Simulation summary

With r2SCAN+rVV10, we obtain for SiH2Me2 adsorbed on bare Cu(111) (coverage 1.14 per nm², intact) (remark: this method missed its lab check) an E_ads (negative for stable adsorption) of -0.78 eV.